DFT results

According to HSE06, an O vacancy with 2 Al in place of Zr and Hf beside it near the interface of orthorhombic Hf0.5Zr0.5O2(100) on amorphous SiO2 (d = 0.7 Å from interface 1, in the o-Hf$_{0.5}$Zr$_{0.5}$O$_{2}$ region) (remark: one site in one model; one charge is only metastable; this method missed its lab check) has a CTL (0/-1) relative to the o-Hf$_{0.5}$Zr$_{0.5}$O$_{2}$ VBM of 5.95 eV.